Simulation summary

r²SCAN run on orthorhombic SrPdAu (Imma) finished: unscreened plasma energy of free electrons = 3.78 eV, least unscreened plasma energy over polarisations = 3.46 eV, lowest plasmon = 21.61 eV, plasmonic quality −ε1/ε2 at 633 nm = 0.32, sunlight absorbed by an opaque piece = 39 %, daylight through a 10 nm film = 29 %
r²SCAN+rVV10 run on trigonal BaLaAg2Sb2 (P-3m1) finished: unscreened plasma energy of free electrons = 2.36 eV, least unscreened plasma energy over polarisations = 0.89 eV, lowest plasmon = 11.58 eV, sunlight absorbed by an opaque piece = 59 %, daylight through a 10 nm film = 25 %, width of hyperbolic range = 0.19 eV
r²SCAN run on TiNb4Rh5 (P4/mmm) finished: unscreened plasma energy of free electrons = 6.02 eV, least unscreened plasma energy over polarisations = 5.40 eV, lowest plasmon = 9.80 eV, plasmonic quality −ε1/ε2 at 633 nm = 0.03, sunlight absorbed by an opaque piece = 35 %, daylight through a 10 nm film = 14 %
r²SCAN run on tetragonal YCo2B2C (I4/mmm) finished: unscreened plasma energy of free electrons = 3.19 eV, least unscreened plasma energy over polarisations = 2.71 eV, lowest plasmon = 19.36 eV, sunlight absorbed by an opaque piece = 43 %, daylight through a 10 nm film = 20 %, width of hyperbolic range = 0.00 eV
r²SCAN run on monoclinic Zr5TiN6 (C2/m) finished: unscreened plasma energy of free electrons = 7.66 eV, least unscreened plasma energy over polarisations = 7.58 eV, lowest plasmon = 3.21 eV, width of clear window above plasmon = 0.00 eV, plasmonic quality −ε1/ε2 at 633 nm = 4.7, sunlight absorbed by an opaque piece = 15 %
r²SCAN run on hexagonal ZrPdAg (P6_3/mmc) finished: unscreened plasma energy of free electrons = 4.78 eV, least unscreened plasma energy over polarisations = 3.81 eV, lowest plasmon = 10.08 eV, plasmonic quality −ε1/ε2 at 633 nm = 0.48, sunlight absorbed by an opaque piece = 39 %, daylight through a 10 nm film = 45 %
r²SCAN run on Zr3Nb2Sn3 (P63/mcm) finished: unscreened plasma energy of free electrons = 2.36 eV, least unscreened plasma energy over polarisations = 1.84 eV, lowest plasmon = 17.03 eV, sunlight absorbed by an opaque piece = 47 %, daylight through a 10 nm film = 25 %, width of hyperbolic range = 0.00 eV
r²SCAN run on ThMgIr4 (F-43m) finished: unscreened plasma energy of free electrons = 2.51 eV, lowest plasmon = 14.32 eV, plasmonic quality −ε1/ε2 at 633 nm = 0.15, sunlight absorbed by an opaque piece = 36 %, daylight through a 10 nm film = 14 %, mean interband ε2 from 800 to 2500 nm = 63
r²SCAN run on monoclinic Zr6As2N (C2/m) finished: unscreened plasma energy of free electrons = 2.91 eV, least unscreened plasma energy over polarisations = 1.91 eV, lowest plasmon = 18.18 eV, sunlight absorbed by an opaque piece = 47 %, daylight through a 10 nm film = 22 %, width of hyperbolic range = 0.00 eV
r²SCAN run on WNiPt (Imm2) finished: unscreened plasma energy of free electrons = 5.37 eV, least unscreened plasma energy over polarisations = 3.53 eV, lowest plasmon = 14.31 eV, sunlight absorbed by an opaque piece = 39 %, daylight through a 10 nm film = 14 %, width of hyperbolic range = 0.00 eV
r²SCAN run on rhombohedral Hf2V3Ru (R-3m) finished: unscreened plasma energy of free electrons = 3.31 eV, least unscreened plasma energy over polarisations = 3.12 eV, lowest plasmon = 9.31 eV, plasmonic quality −ε1/ε2 at 633 nm = 0.27, sunlight absorbed by an opaque piece = 36 %, daylight through a 10 nm film = 14 %
r²SCAN run on trigonal TaNbC (P3m1) finished: unscreened plasma energy of free electrons = 3.36 eV, least unscreened plasma energy over polarisations = 3.26 eV, lowest plasmon = 22.21 eV, sunlight absorbed by an opaque piece = 46 %, daylight through a 10 nm film = 22 %, width of hyperbolic range = 0.00 eV